Relaxed structures from a DFT study of interstitial Li at the P core of the Lomer edge dislocation in GaP (F-43m)

They can include metastable forms and reference structures, such as a clean host or a free molecule. Learned potentials proposed many of the starting structures, and made any amorphous part.

The defect in the dipole's cell (Ga280LiP280, net moment 1 μB), relaxed in r2SCAN:
561
Lattice="19.1433 -19.3605 -1.9294 19.1434 19.3605 1.9258 0 0 15.4207" pbc="T T T"
Ga 19.194 -17.283 0.002
P 21.208 -15.907 0.001
P 17.43 -15.804 0.02
Ga 19.668 -11.758 0.001
Ga 23.499 -11.806 -0.001
Ga 15.91 -11.674 -0.002
Ga 12.147 -11.511 -0.003
P 25.493 -10.462 -0.001
P 21.602 -10.382 -0.001
P 10.207 -10.256 0
P 14.078 -10.261 -0.001
P 17.819 -10.334 -0.001
Ga 8.284 -6.42 0.002
Ga 12.121 -6.419 -0.001
Ga 15.874 -6.308 -0.003
Ga 19.597 -6.224 -0.002
Ga 23.455 -6.208 -0.001
Ga 27.372 -6.15 -0.001
Ga 31.303 -6.144 -0.001
P 10.203 -5.171 0
P 6.456 -5.022 0.003
P 13.95 -5.021 -0.002
P 17.659 -4.84 -0.001
P 21.468 -4.829 -0.001
P 25.351 -4.772 -0.001
P 33.329 -4.778 -0.001
P 29.329 -4.707 -0.002
Ga 8.99 -1.203 0.001
Ga 11.424 -1.205 -0.001
Ga 30.04 -1.236 -0.002
Ga 5.333 -0.789 0.002
Ga 15.095 -0.79 -0.001
Li 32.608 -0.779 -0.003
Ga 1.504 -0.705 0.001
Ga 18.948 -0.712 0
Ga 22.838 -0.657 -0.001
Ga 26.875 -0.597 -0.001
Ga 35.919 -0.582 -0.003
P 18.783 -18.638 1.921
Ga 17.612 -14.475 1.945
Ga 21.406 -14.545 1.93
P 23.415 -13.201 1.928
P 19.564 -13.115 1.936
P 15.834 -12.995 1.927
Ga 10.205 -8.967 1.927
Ga 14.07 -8.971 1.926
Ga 17.825 -8.996 1.926
Ga 21.604 -8.995 1.927
Ga 25.483 -9.033 1.929
P 8.269 -7.708 1.929
P 12.141 -7.706 1.927
P 15.944 -7.622 1.926
P 19.69 -7.591 1.926
P 23.532 -7.613 1.927
P 27.408 -7.58 1.932
Ga 10.199 -3.898 1.928
Ga 6.56 -3.714 1.931
Ga 13.845 -3.713 1.925
Ga 17.469 -3.484 1.926
Ga 21.283 -3.452 1.925
Ga 25.206 -3.372 1.932
Ga 33.45 -3.377 1.933
Ga 29.318 -3.269 1.943
P 8.452 -2.438 1.929
P 11.951 -2.442 1.929
P 4.91 -2.125 1.928
P 15.499 -2.127 1.927
P 19.281 -2.063 1.927
P 23.132 -2.03 1.924
P 27.129 -1.95 1.949
P 35.543 -2.007 1.901
Ga 7.87 1.831 1.929
Ga 12.549 1.827 1.929
Ga 3.901 2.02 1.93
Ga 16.527 2.013 1.928
Ga 20.387 2.061 1.927
Ga 24.172 2.117 1.914
Ga 34.625 2.189 1.922
Ga 31.017 2.517 1.898
Ga 27.686 2.605 1.945
P 10.211 2.982 1.929
P 6.005 3.33 1.928
P 14.419 3.323 1.929
P 18.371 3.441 1.929
P 22.189 3.496 1.928
P 25.741 3.788 1.936
P 32.948 3.758 1.926
P 29.382 4.101 1.924
Ga 8.271 7.414 1.929
Ga 12.144 7.414 1.928
Ga 16.059 7.551 1.929
Ga 19.897 7.59 1.929
Ga 23.643 7.691 1.928
Ga 27.413 7.847 1.925
P 10.207 8.877 1.928
P 14.064 8.899 1.928
P 17.96 8.969 1.929
P 21.734 9.028 1.929
P 25.481 9.096 1.927
Ga 19.949 13.143 1.929
Ga 23.675 13.053 1.929
Ga 16.092 13.154 1.928
P 18.076 14.537 1.928
P 21.891 14.521 1.928
P 31.484 -1.997 1.966
Ga 35.85 -0.661 3.841
Ga 31.9 -0.602 3.834
P 34.046 0.811 3.827
P 28.225 1.289 3.85
Ga 33.037 5.085 3.844
Ga 29.361 5.356 3.846
Ga 18.249 15.924 3.848
Ga 19.162 -17.299 3.851
P 17.364 -15.859 3.853
P 21.182 -15.917 3.853
Ga 19.666 -11.758 3.861
Ga 23.496 -11.807 3.856
Ga 15.906 -11.672 3.853
Ga 12.145 -11.508 3.856
P 25.491 -10.464 3.856
P 21.601 -10.382 3.857
P 10.206 -10.254 3.856
P 14.076 -10.258 3.855
P 17.817 -10.333 3.854
Ga 8.284 -6.42 3.857
Ga 12.121 -6.419 3.854
Ga 15.875 -6.306 3.852
Ga 19.596 -6.222 3.854
Ga 23.452 -6.211 3.855
Ga 27.369 -6.15 3.867
Ga 31.31 -6.137 3.858
P 10.203 -5.171 3.856
P 6.456 -5.022 3.858
P 13.95 -5.021 3.853
P 17.659 -4.839 3.854
P 21.468 -4.828 3.853
P 25.35 -4.78 3.856
P 33.34 -4.783 3.858
P 29.324 -4.703 3.872
Ga 8.984 -1.202 3.858
Ga 11.42 -1.202 3.856
Ga 5.314 -0.789 3.856
Ga 15.095 -0.79 3.855
Ga 1.458 -0.708 3.853
Ga 18.949 -0.713 3.855
Ga 22.832 -0.669 3.853
Ga 26.77 -0.581 3.855
P 7.424 0.509 3.855
P 12.987 0.505 3.857
P 3.516 0.671 3.854
P 16.896 0.667 3.856
P 20.769 0.715 3.854
P 24.65 0.792 3.853
P 30.468 1.284 3.855
Ga 10.209 4.451 3.857
Ga 6.159 4.715 3.857
Ga 14.258 4.71 3.857
Ga 18.159 4.808 3.856
Ga 21.972 4.853 3.855
Ga 25.651 5.101 3.862
P 8.252 5.967 3.857
P 12.166 5.966 3.856
P 16.148 6.153 3.857
P 20.012 6.222 3.857
P 23.714 6.373 3.86
P 27.424 6.565 3.852
P 31.286 6.575 3.855
Ga 10.203 10.321 3.858
Ga 14.068 10.331 3.858
Ga 17.95 10.361 3.856
Ga 21.725 10.368 3.857
Ga 25.483 10.388 3.855
P 16.021 11.745 3.856
P 23.609 11.737 3.856
P 12.137 11.784 3.86
P 19.859 11.772 3.856
Ga 22.079 15.878 3.856
P 20.268 17.303 3.85
P 18.778 -18.643 5.782
Ga 21.393 -14.552 5.781
Ga 17.582 -14.507 5.781
P 23.405 -13.208 5.78
P 19.543 -13.133 5.78
P 15.833 -12.993 5.782
Ga 10.204 -8.966 5.783
Ga 14.07 -8.968 5.781
Ga 17.823 -8.994 5.781
Ga 21.605 -8.993 5.782
Ga 25.482 -9.036 5.785
P 8.268 -7.706 5.785
P 12.14 -7.705 5.782
P 15.944 -7.619 5.781
P 19.69 -7.59 5.781
P 23.533 -7.613 5.783
P 27.409 -7.584 5.789
Ga 10.199 -3.897 5.784
Ga 6.559 -3.713 5.787
Ga 13.845 -3.712 5.78
Ga 17.472 -3.484 5.781
Ga 21.291 -3.453 5.781
Ga 25.228 -3.378 5.78
Ga 33.468 -3.375 5.78
Ga 29.351 -3.243 5.778
P 8.451 -2.439 5.785
P 11.952 -2.44 5.785
P 4.907 -2.126 5.784
P 15.501 -2.127 5.782
P 19.287 -2.064 5.782
P 23.146 -2.033 5.781
P 35.545 -2.027 5.775
P 27.152 -1.932 5.782
P 31.543 -1.933 5.784
Ga 7.859 1.829 5.783
Ga 12.548 1.827 5.784
Ga 3.881 2.015 5.783
Ga 16.528 2.013 5.783
Ga 20.389 2.059 5.782
Ga 24.173 2.119 5.781
Ga 34.523 2.115 5.767
Ga 27.701 2.57 5.778
Ga 31.002 2.567 5.777
P 10.207 2.98 5.783
P 5.992 3.326 5.782
P 14.42 3.322 5.784
P 18.372 3.44 5.784
P 22.191 3.495 5.784
P 25.757 3.771 5.783
P 32.941 3.772 5.779
P 29.352 4.117 5.779
Ga 8.27 7.412 5.785
Ga 12.144 7.412 5.784
Ga 16.06 7.55 5.785
Ga 19.897 7.59 5.784
Ga 23.642 7.693 5.786
Ga 27.414 7.847 5.779
P 10.206 8.874 5.785
P 14.064 8.897 5.785
P 17.96 8.969 5.784
P 21.733 9.03 5.785
P 25.481 9.096 5.782
Ga 16.099 13.149 5.785
Ga 19.949 13.145 5.781
Ga 23.675 13.052 5.785
P 18.077 14.541 5.778
P 21.892 14.521 5.783
Ga 19.161 -17.299 7.712
P 17.364 -15.859 7.71
P 21.181 -15.917 7.709
Ga 19.665 -11.759 7.7
Ga 23.494 -11.811 7.706
Ga 15.906 -11.672 7.71
Ga 12.145 -11.508 7.709
P 25.489 -10.47 7.707
P 21.6 -10.384 7.704
P 10.206 -10.254 7.71
P 14.076 -10.259 7.708
P 17.817 -10.334 7.707
Ga 8.284 -6.42 7.713
Ga 12.121 -6.418 7.71
Ga 15.875 -6.306 7.708
Ga 19.598 -6.222 7.709
Ga 23.455 -6.21 7.709
Ga 27.378 -6.137 7.709
Ga 31.319 -6.134 7.709
P 10.203 -5.171 7.712
P 6.456 -5.022 7.714
P 13.951 -5.021 7.709
P 17.66 -4.839 7.709
P 21.471 -4.828 7.709
P 25.357 -4.774 7.709
P 33.341 -4.775 7.709
P 29.347 -4.669 7.709
Ga 8.984 -1.199 7.713
Ga 11.418 -1.2 7.711
Ga 5.31 -0.789 7.712
Ga 15.096 -0.79 7.71
Ga 1.455 -0.711 7.711
Ga 18.951 -0.714 7.71
Ga 22.836 -0.672 7.71
Ga 35.855 -0.669 7.708
Ga 26.787 -0.582 7.709
Ga 31.913 -0.584 7.709
P 7.421 0.508 7.71
P 12.988 0.505 7.712
P 3.511 0.669 7.711
P 16.897 0.667 7.711
P 20.772 0.714 7.71
P 24.658 0.787 7.71
P 34.038 0.793 7.708
P 28.23 1.293 7.709
P 30.471 1.292 7.709
Ga 10.207 4.449 7.711
Ga 6.152 4.711 7.71
Ga 14.258 4.709 7.711
Ga 18.16 4.806 7.711
Ga 21.972 4.853 7.711
Ga 25.659 5.09 7.71
Ga 33.041 5.088 7.708
Ga 29.351 5.359 7.709
P 8.248 5.963 7.71
P 12.166 5.963 7.711
P 16.149 6.152 7.712
P 20.013 6.222 7.711
P 23.72 6.367 7.711
P 27.419 6.57 7.709
P 31.282 6.571 7.708
Ga 10.206 10.319 7.713
Ga 14.071 10.33 7.713
Ga 17.953 10.359 7.712
Ga 21.723 10.371 7.711
Ga 25.485 10.387 7.711
P 16.024 11.742 7.713
P 23.61 11.737 7.712
P 12.139 11.785 7.714
P 19.858 11.775 7.71
Ga 18.256 15.914 7.708
Ga 22.077 15.879 7.71
P 20.263 17.3 7.708
P 18.783 -18.639 9.642
Ga 17.611 -14.475 9.618
Ga 21.405 -14.546 9.632
P 23.413 -13.204 9.634
P 19.563 -13.115 9.626
P 15.834 -12.995 9.636
Ga 10.205 -8.967 9.639
Ga 14.07 -8.971 9.637
Ga 17.825 -8.996 9.635
Ga 21.603 -8.997 9.633
Ga 25.482 -9.037 9.631
P 8.269 -7.708 9.639
P 12.141 -7.707 9.637
P 15.944 -7.622 9.635
P 19.691 -7.591 9.636
P 23.532 -7.616 9.634
P 27.408 -7.585 9.628
Ga 10.2 -3.896 9.639
Ga 6.559 -3.713 9.642
Ga 13.845 -3.712 9.635
Ga 17.472 -3.484 9.637
Ga 21.291 -3.453 9.638
Ga 25.228 -3.378 9.639
Ga 33.468 -3.375 9.638
Ga 29.351 -3.243 9.64
P 8.451 -2.438 9.639
P 11.952 -2.44 9.638
P 4.907 -2.126 9.64
P 15.501 -2.127 9.638
P 19.287 -2.064 9.638
P 23.146 -2.033 9.638
P 35.545 -2.027 9.641
P 27.152 -1.932 9.637
P 31.543 -1.933 9.634
Ga 7.859 1.829 9.638
Ga 12.549 1.827 9.639
Ga 3.881 2.015 9.639
Ga 16.528 2.012 9.638
Ga 20.389 2.059 9.638
Ga 24.173 2.118 9.639
Ga 34.522 2.115 9.648
Ga 27.701 2.57 9.64
Ga 31.001 2.567 9.641
P 10.207 2.979 9.638
P 5.991 3.326 9.637
P 14.42 3.322 9.639
P 18.373 3.44 9.639
P 22.191 3.495 9.638
P 25.757 3.771 9.637
P 32.941 3.772 9.637
P 29.352 4.117 9.639
Ga 8.27 7.41 9.637
Ga 12.145 7.411 9.638
Ga 16.061 7.549 9.639
Ga 19.898 7.588 9.639
Ga 23.642 7.694 9.635
Ga 27.414 7.847 9.64
P 10.207 8.872 9.638
P 14.065 8.895 9.638
P 17.962 8.967 9.639
P 21.732 9.03 9.637
P 25.481 9.096 9.639
Ga 19.951 13.142 9.639
Ga 23.675 13.053 9.64
Ga 16.1 13.15 9.639
P 18.079 14.538 9.638
P 21.891 14.521 9.638
P 17.429 -15.804 11.543
Ga 27.368 -6.151 11.55
P 29.323 -4.705 11.544
Ga 19.194 -17.283 11.561
P 21.207 -15.907 11.561
Ga 19.667 -11.758 11.56
Ga 23.498 -11.807 11.562
Ga 15.91 -11.674 11.564
Ga 12.147 -11.512 11.567
P 25.493 -10.464 11.561
P 21.602 -10.382 11.562
P 10.207 -10.256 11.566
P 14.078 -10.261 11.564
P 17.819 -10.334 11.563
Ga 8.285 -6.42 11.567
Ga 12.121 -6.419 11.565
Ga 15.875 -6.308 11.563
Ga 19.597 -6.223 11.564
Ga 23.451 -6.213 11.562
Ga 31.31 -6.138 11.559
P 10.203 -5.172 11.566
P 6.456 -5.022 11.568
P 13.951 -5.022 11.563
P 17.659 -4.84 11.564
P 21.468 -4.828 11.565
P 25.35 -4.781 11.562
P 33.34 -4.783 11.56
Ga 8.985 -1.2 11.567
Ga 11.419 -1.2 11.565
Ga 5.313 -0.788 11.568
Ga 15.095 -0.79 11.565
Ga 1.458 -0.708 11.57
Ga 18.949 -0.713 11.565
Ga 22.832 -0.669 11.567
Ga 35.849 -0.661 11.575
Ga 26.77 -0.581 11.564
Ga 31.899 -0.601 11.583
P 7.424 0.509 11.566
P 12.988 0.505 11.567
P 3.516 0.671 11.568
P 16.896 0.667 11.566
P 20.769 0.715 11.566
P 24.65 0.792 11.567
P 34.045 0.811 11.589
P 28.225 1.29 11.568
P 30.468 1.284 11.564
Ga 10.209 4.45 11.565
Ga 6.159 4.713 11.564
Ga 14.259 4.709 11.567
Ga 18.159 4.807 11.566
Ga 21.972 4.853 11.567
Ga 25.651 5.101 11.558
Ga 33.037 5.085 11.572
Ga 29.36 5.356 11.572
P 8.252 5.965 11.565
P 12.167 5.964 11.566
P 16.149 6.152 11.567
P 20.013 6.222 11.567
P 23.714 6.374 11.561
P 27.424 6.565 11.567
P 31.285 6.575 11.562
Ga 10.206 10.319 11.563
Ga 14.071 10.329 11.564
Ga 17.953 10.359 11.566
Ga 21.725 10.368 11.567
Ga 25.483 10.388 11.566
P 16.024 11.742 11.565
P 23.609 11.737 11.567
P 12.139 11.784 11.563
P 19.859 11.773 11.567
Ga 18.256 15.914 11.569
Ga 22.077 15.879 11.567
P 20.263 17.3 11.567
P 18.857 -18.623 13.492
Ga 17.612 -14.478 13.492
Ga 21.41 -14.544 13.491
P 23.418 -13.2 13.491
P 19.565 -13.116 13.491
P 15.836 -12.996 13.492
Ga 10.205 -8.967 13.493
Ga 14.071 -8.971 13.491
Ga 17.825 -8.996 13.491
Ga 21.605 -8.996 13.491
Ga 25.483 -9.033 13.489
P 8.269 -7.708 13.495
P 12.141 -7.707 13.492
P 15.945 -7.622 13.491
P 19.691 -7.591 13.491
P 23.532 -7.614 13.491
P 27.408 -7.58 13.486
Ga 10.199 -3.897 13.493
Ga 6.56 -3.714 13.496
Ga 13.845 -3.713 13.49
Ga 17.469 -3.484 13.492
Ga 21.283 -3.452 13.493
Ga 25.206 -3.373 13.486
Ga 33.449 -3.377 13.485
Ga 29.318 -3.271 13.473
P 8.452 -2.438 13.494
P 11.952 -2.442 13.492
P 4.91 -2.126 13.496
P 15.499 -2.127 13.493
P 19.281 -2.063 13.493
P 23.133 -2.031 13.495
P 27.129 -1.951 13.47
P 31.483 -1.996 13.452
P 35.543 -2.007 13.515
Ga 7.87 1.831 13.492
Ga 12.549 1.827 13.494
Ga 3.901 2.02 13.492
Ga 16.527 2.013 13.494
Ga 20.388 2.061 13.494
Ga 24.172 2.117 13.506
Ga 34.624 2.189 13.493
Ga 31.017 2.517 13.52
Ga 27.686 2.605 13.474
P 10.211 2.981 13.493
P 6.005 3.33 13.492
P 14.42 3.323 13.495
P 18.371 3.441 13.494
P 22.19 3.496 13.494
P 25.741 3.788 13.483
P 32.948 3.758 13.49
P 29.382 4.101 13.494
Ga 8.271 7.412 13.492
Ga 12.145 7.412 13.493
Ga 16.061 7.55 13.494
Ga 19.897 7.589 13.494
Ga 23.644 7.691 13.493
Ga 27.413 7.847 13.494
P 10.207 8.874 13.492
P 14.065 8.897 13.493
P 17.96 8.969 13.495
P 21.734 9.028 13.494
P 25.481 9.096 13.494
Ga 16.099 13.149 13.492
Ga 19.949 13.144 13.496
Ga 23.675 13.052 13.495
P 18.077 14.541 13.499
P 21.892 14.521 13.494
P 7.437 0.511 15.421
P 12.988 0.505 15.422
P 3.546 0.675 15.421
P 16.895 0.668 15.421
P 20.767 0.716 15.421
P 24.667 0.785 15.42
P 34.221 0.966 15.418
P 30.425 1.209 15.419
P 28.183 1.374 15.419
Ga 10.21 4.452 15.421
Ga 6.162 4.715 15.421
Ga 14.259 4.71 15.422
Ga 18.159 4.808 15.422
Ga 21.971 4.853 15.421
Ga 25.656 5.096 15.42
Ga 33.043 5.077 15.418
Ga 29.358 5.351 15.419
P 8.254 5.967 15.421
P 12.167 5.966 15.422
P 16.148 6.153 15.422
P 20.012 6.223 15.422
P 23.717 6.37 15.421
P 27.425 6.564 15.42
P 31.287 6.568 15.419
Ga 10.203 10.321 15.419
Ga 14.068 10.331 15.42
Ga 17.95 10.361 15.422
Ga 21.725 10.368 15.422
Ga 25.483 10.388 15.421
P 16.021 11.745 15.422
P 23.609 11.737 15.422
P 12.137 11.784 15.417
P 19.859 11.772 15.422
Ga 18.248 15.924 15.428
Ga 22.078 15.879 15.421
P 20.268 17.303 15.424
